{"compound": "Ga5P3Sb2", "space_group": "R3m", "method": "r²SCAN+D3(BJ)", "remark": "doubtful: it includes the strain energy of another functional's geometry", "formation energy from the elements [eV atom⁻¹]": -0.31}
{"compound": "NbHf2TiSe8", "space_group": "Cmm2", "method": "LDA", "remark": "doubtful: it includes the strain energy of another functional's geometry", "formation energy from the elements [eV atom⁻¹]": -0.98}
{"compound": "stannite ZnCu2GeS4", "method": "GGA-PBEsol", "formation energy from the elements [eV atom⁻¹]": -0.49}
{"compound": "HfSnGe2O8", "space_group": "I-4", "method": "GGA-PBE", "remark": "doubtful: it includes the strain energy of another functional's geometry", "formation energy from the elements [eV atom⁻¹]": -2.00}
{"compound": "GaInBSb3", "space_group": "P3m1", "method": "GGA-PBEsol", "formation energy from the elements [eV atom⁻¹]": 0.27}
{"compound": "AlB7N8", "space_group": "Amm2", "method": "PET-OMAD-S+D3(BJ) (machine-learned potential)", "formation energy from the elements [eV atom⁻¹]": -1.17}
{"compound": "TiHfF8", "space_group": "P2", "method": "r²SCAN", "remark": "doubtful: it includes the strain energy of another functional's geometry", "formation energy from the elements [eV atom⁻¹]": -3.77}
{"compound": "TiAl2SrO6", "space_group": "R32", "method": "GGA-PBEsol", "formation energy from the elements [eV atom⁻¹]": -2.91}
{"compound": "FeNi4CuS8", "space_group": "F-43m", "method": "MACE-MPA-0 (machine-learned potential)", "formation energy from the elements [eV atom⁻¹]": -0.33}
{"compound": "Zn3Cs2N2Te", "space_group": "P6/mmm", "method": "MACE-MPA-0 (machine-learned potential)", "formation energy from the elements [eV atom⁻¹]": -0.17}
{"compound": "ZrSiO4", "space_group": "P2_12_12", "method": "GGA-PBE", "formation energy from the elements [eV atom⁻¹]": -2.83, "lab value": "ZrSiO4 (zircon, I41/amd): formation enthalpy = -2033.4 kJ/mol (298 K)"}
{"compound": "In2SeS", "space_group": "Pm", "method": "r²SCAN+D3(BJ)", "formation energy from the elements [eV atom⁻¹]": -0.70}
{"compound": "Co2CaSi3", "space_group": "P6/mmm", "method": "GGA-PBE", "formation energy from the elements [eV atom⁻¹]": -0.46}
{"compound": "TaNb3C4", "space_group": "Pmmm", "method": "MACE-MPA-0 (machine-learned potential)", "formation energy from the elements [eV atom⁻¹]": -0.57}
{"compound": "CsRbGe2Br6", "space_group": "Pm", "method": "GGA-PBEsol", "formation energy from the elements [eV atom⁻¹]": -1.22}
{"compound": "MgSnS2", "space_group": "P4mm", "method": "PBE+D2", "remark": "doubtful: it includes the strain energy of another functional's geometry", "formation energy from the elements [eV atom⁻¹]": -0.71}
{"compound": "SnPtMgLi", "space_group": "F-43m", "method": "GGA-PBEsol", "formation energy from the elements [eV atom⁻¹]": -0.69}
{"compound": "Li2BC2", "space_group": "I4/mmm", "method": "PET-MAD-S 1.6 (machine-learned potential)", "formation energy from the elements [eV atom⁻¹]": 0.70}
{"compound": "tetragonal TiPbO3", "method": "PW91", "formation energy from the elements [eV atom⁻¹]": -2.36, "lab value": "formation enthalpy = -286.5 kcal/mol, or -2.485 eV/atom (distorted CaTiO3 type, 298 K)"}
{"compound": "NiLa2SiO6", "space_group": "P4/mmm", "method": "GGA-PBEsol", "remark": "not the ground state", "formation energy from the elements [eV atom⁻¹]": -2.78}
{"compound": "In2GaAlN4", "space_group": "P3m1", "system": "P3m1 order with 20% unlike pairs", "method": "MACE-MPA-0+D3(BJ) (machine-learned potential)", "formation energy from the elements [eV atom⁻¹]": -0.48}
{"compound": "Hg10SrBa", "space_group": "P6/mmm", "method": "LDA", "remark": "doubtful: it includes the strain energy of another functional's geometry", "formation energy from the elements [eV atom⁻¹]": -0.31}
{"compound": "SrFe2TiO6", "space_group": "R32", "method": "GGA-PBEsol", "formation energy from the elements [eV atom⁻¹]": -2.04}
{"compound": "TiZrO4", "space_group": "P-4m2", "method": "LAK", "remark": "doubtful: it includes the strain energy of another functional's geometry", "formation energy from the elements [eV atom⁻¹]": -3.48, "lab value": "TiZrO4 (Pbcn): formation enthalpy = -2024.1 kJ/mol, or -3.4964 eV/atom (298 K)"}
{"compound": "SnZrBa6O2", "space_group": "P4/mmm", "method": "SevenNet-0 (machine-learned potential)", "formation energy from the elements [eV atom⁻¹]": -1.06}
{"compound": "BaHgO2", "space_group": "R-3m", "method": "SevenNet-l3i5 (machine-learned potential)", "formation energy from the elements [eV atom⁻¹]": -1.63}
{"compound": "rutile HfO2", "space_group": "P4_2/mnm", "method": "r²SCAN", "remark": "doubtful: it includes the strain energy of another functional's geometry", "formation energy from the elements [eV atom⁻¹]": -3.89, "lab value": "HfO2 (phase not stated): formation enthalpy = -1118 kJ/mol, or -3.862 eV/atom (298 K)"}
{"compound": "MoCeBa2O6", "space_group": "P4/mmm", "method": "GGA-PBEsol", "formation energy from the elements [eV atom⁻¹]": -2.78}
{"compound": "SnSi5C6", "space_group": "P31m", "method": "PET-OMat-S (machine-learned potential)", "formation energy from the elements [eV atom⁻¹]": -0.06}
{"compound": "Hf4Ti4CN7", "space_group": "Amm2", "method": "BLYP", "remark": "doubtful: it includes the strain energy of another functional's geometry", "formation energy from the elements [eV atom⁻¹]": -1.59}
{"compound": "Cu3In3Sb2", "space_group": "Pmm2", "method": "PET-OMat-S (machine-learned potential)", "formation energy from the elements [eV atom⁻¹]": 0.10}
{"compound": "Chevrel phase FeMo6Se8", "method": "MACE-MPA-0 (machine-learned potential)", "formation energy from the elements [eV atom⁻¹]": -0.40}